short-circuited VN(001)/PbTiO₃(001)/VN(001) heterostructure with PbTiO₃ in the tetragonal P4mm phase, 16 cation planes thick, ending in TiO2 below and PbO above, rock-salt VN strained to fit the film, abrupt single-domain model, polarized toward the top interface, planes counted from the interface that the polarization points away from by r²SCAN+rVV10 (remark: not checked against measurements; the electrode is strained by up to 5.3%) -> out-of-plane polar displacement of cations relative to anions in cation layer 13 0.33 angstrom, out-of-plane polar displacement of cations relative to anions in cation layer 14 0.43 angstrom, out-of-plane polar displacement of cations relative to anions in cation layer 15 0.32 angstrom, out-of-plane polar displacement of cations relative to anions in cation layer 16 0.32 angstrom